Computed values

r²SCAN+rVV10 on r²SCAN geometries gives cleavage fracture on a (111) plane decorated with Hf_Cu substitutional defects in copper [No. 225] (Γ_Hf = 4.52 nm⁻² (1 per 4 primitive 2D cells), cell charge q = 0, cleaved between atomic planes spaced by 2.06 Å) (remark: not checked against measurements) a relaxed work of separation (both faces together) of 3.35 J/m².